Simulation summary

- hexagonal Ni2In (P6_3/mmc, no. 194): PBEsol enthalpy of formation -0.04 eV/atom
- Sr4Ta2O9 (P-3c1, no. 165): r2SCAN elastic shear modulus 42 GPa, modulus of elasticity 112 GPa
- Ti15W17 (Fm-3m, no. 225): r2SCAN mass per unit volume 12.39 g/cm³, E_hull (compound itself excluded from the hull) 41 meV/atom, E_coh 6.44 eV/atom, Fermi-level density of states 0.93 per eV per atom
- CsHf11Bi3 (P-3m1, no. 164): r2SCAN K0 42 GPa
- BaLu2Hf4S12 (Cmcm, no. 63): r²SCAN+rVV10 S vacancy formation energy E_vac at the surface 4.54 eV
- Zn23GaCr7TaN32 (Cm, no. 8), (011) surface, spin polarization neglected: r2SCAN surface energy σ 1.08 J/m²
- TlBaBiWO6 (R3, no. 146): r2SCAN volume 15.7 Å3/atom
- BaYCuTe3 (Cmcm), (130) surface: r2SCAN ionization potential (IP) 4.23 eV
- OsTaO6 (Fm-3m): r2SCAN elastic shear modulus 119 GPa, modulus of elasticity 307 GPa
- K3TlTaO3F3 (I4mm, no. 107): r2SCAN high-frequency dielectric constant ε∞ (r2SCAN) 3.01
- Ba2Pt3Ag8Cd6 (R-3m, no. 166), (11-23) surface: r2SCAN surface energy σ 0.84 J/m²
- AgNbO3 (P21/c), (001) surface, against: water: band alignment (HSE06, as a correction to r²SCAN) (remark: about 1.1 eV more on a face of like energy) HSE06 driving force for water oxidation at pH 7 2.19 eV